Computed values

According to DFT-PBEsol, triclinic Ag2 Si1 Sn1 Te4 (P1, #1) (+4.5% strain along [010], no Poisson relaxation) has a mean distance to the closest neighbouring atom of 2.633 Å, a shortest Te–neighbor distance in the first coordination shell of 2.483 Å and a largest Te–ligand distance in the first coordination shell of 3.512 Å.

According to LAK, rhombohedral Pt3 Se5 Te1 (R3, #146) (remark: doubtful: it includes the strain energy of another functional's geometry) has an enthalpy of formation of -0.4 eV/atom.

According to SG4, trigonal Ag3 Al1 Ga2 S6 (P31c, #159) (+2.4% strain along [11-20], no Poisson relaxation) has a direction-averaged hole mass m_h (harmonic mean) of 0.634 m0.

At the evGW0@r2SCAN level, orthorhombic Ge1 Hg1 Li2 S2 Se2 (Fmm2, #42) ((001) biaxial strain, ε = +1%) shows a calculated minimum direct band gap of 2.642 eV.

At the LAK level, Ni2SnSb (P-6m2) (+2.25% biaxial strain in the (11-20) plane) shows a volume of 18 A^3/atom.

At the MACE-MPA-0 (machine-learned potential) level, cubic H6 Mg2 Ru1 (Fm-3m, #225) (ε_[111] = -2%, uniaxial) shows a strain energy of 1.525 meV/atom and a uniaxial stress σ (positive in tension) of -2.973 GPa.

According to DFT-PBEsol, Ni (Fm-3m) (+1% biaxial strain in the (110) plane) has an electronic DOS in a window of about ±0.2 eV centered on the Fermi energy of 1.705 states/eV per atom, a Fermi velocity averaged over the Fermi surface of 2.766 10⁵ m/s, a DOS spin polarization near E_F of -80.17 %, a largest local spin magnetic moment μ_spin of 0.615 μB, a magnetocrystalline anisotropy K per atom (K > 0 for an easy axis) of 0.019 meV/atom and a uniaxial magnetocrystalline anisotropy constant K_u (positive for easy axis) of 0.287 MJ/m³. When unstrained Ni (Fm-3m) is measured, the magnetic anisotropy constant is -0.0051 MJ/m³ (287 K, K1 from magnitude only, higher anisotropy constants neglected, approach to saturation). When unstrained Ni (fcc, Fm-3m) is measured, the ordered moment is 0.6 μB (for Ni, 0 K, neutron diffraction).

At the BEEF-vdW level, BaSrLa2N2O2 (R3m) (R3m order with 20% unlike pairs) shows a calculated electronic band gap of 1.3 eV.